Within DFT (PBEsol), CrFeIr2 (Pmmm) (remark: doubtful: it relaxed to a cell whose proportions differ from the given one's by over 8%) is found to have a polycrystalline Poisson's ratio ν (Hill average) of 0.242, a longitudinal wave velocity of the polycrystalline aggregate of 5.622 km/s, a transverse sound velocity v_t of the polycrystalline aggregate of 3.281 km/s and a Debye temperature derived from elastic moduli of 464.7 K.
Within DFT-LDA, MnWN2 (P6_3/mmc) is found to have a polycrystalline Poisson's ratio ν (Hill average) of 0.238, a longitudinal wave velocity of the polycrystalline aggregate of 7.009 km/s, a transverse sound velocity v_t of the polycrystalline aggregate of 4.109 km/s and a Debye temperature derived from elastic moduli of 653.7 K.
Hf5W2 (R-3m) was studied in DFT (PBEsol), where its polycrystalline Poisson's ratio ν (Hill average) equals 0.399, its longitudinal wave velocity of the polycrystalline aggregate equals 3.415 km/s, its transverse sound velocity v_t of the polycrystalline aggregate equals 1.402 km/s and its Debye temperature derived from elastic moduli equals 176.0 K.
Within DFT-LDA, antifluorite Li2O is found to have a polycrystalline Poisson's ratio ν (Hill average) of 0.167, a longitudinal wave velocity of the polycrystalline aggregate of 9.322 km/s, a transverse sound velocity v_t of the polycrystalline aggregate of 5.894 km/s and a Debye temperature derived from elastic moduli of 972.9 K.